First-principles data

r²SCAN predicts that interstitial H in diamond cubic Si in Fd-3m (net spin 1 μB at charge 0 and 0 μB at charge -1, in a metastable form at charge 0) (remark: one charge is never the lowest (negative U)) has a ΔQ (0/-1) of 1.30 amu^½ Å and a max. atomic displacement, 0/-1 of 0.23 angstrom.

optB88-vdW//rev-vdW-DF2 predicts that conversion of surface-bound cyclo[C(CHC)CHCCHCHCH] to cyclo[C(CHC)CCCHCHCH] by O adatoms, with OH* as co-product, on Ru(10-11) (remark: not checked against measurements) has a reaction energy at infinite separation of the adsorbed species of 0.40 eV.

RPBE-D3//r²SCAN+rVV10 gives SiMe3(OMe) adsorbed on fluorinated monoclinic HfO2(-111), with 18.3 F per nm² (coverage 0.76 per nm², intact) (remark: not checked against measurements; the surface is metastable, as it has a lower form; a bond of the surface opens) an E_ad (negative values indicate attraction to the surface) of -1.14 eV.

transition-state theory on r²SCAN+rVV10 predicts that the reaction CoCp(CO)2 → Co(CO)2* + C5H5* (CoCp(CO)2 = dicarbonyl(cyclopentadienyl)cobalt) on amorphous Al2O3 surface bearing 7.2 OH groups per nm² (1.11 nm² cell, gas at 10 Pa) (remark: this method missed its lab check on sticking probabilities; a higher saddle may lie on the way; includes a surface proton's move; one patch of a glass that a learned potential made; other bonds change too; the saddle covers only part of the step; the slab has a lower form; with estimated vibrations) has a base-10 logarithm of the Arrhenius A factor for reaction from the adsorbed precursor state in s⁻¹ at 250 °C of 12.9 and a base-10 logarithm of the unimolecular rate constant from the adsorbed state in s⁻¹ at 250 °C of -7.6.